formula  system  method  remark  mean Si-Cl bond length between added atoms and the substrate [Å]
Cl adsorbed on Si-terminated NiSi(001) (MnP structure, one adatom per cell)  slab cut with (Ni) as the second layer, 0.59 Å beneath the top one, surface area per cell 103 Å²  r2SCAN meta-GGA  the bare face reconstructs in this cell  2.08